DFT results

| formula | symmetry | case | functional | result |
|---|---|---|---|---|
| Ti$_{2}$SiGe | Pmmm, orthorhombic | -0.8% uniaxial strain along [100] | DFT-PBEsol | longest distance from Ti to its first shell of neighbours 2.887 Å; mean transverse strain 0.337 % |
| CuAgBr2 | R3m | -3% uniaxial strain along [0001] | GFN1-xTB (tight binding) | volume 27.6 Å³ per atom |
| GaAsP2S6 | R3 | - | PBE0@PBE | calculated smallest direct gap 2.509 eV |
| HgZn3S4 | P3m1 | +1.5% biaxial strain in the (0001) plane | Stillinger-Weber (force field) | energy relative to the unstrained cell 3.793 meV/atom; mean in-plane stress, positive in tension 1.973 GPa |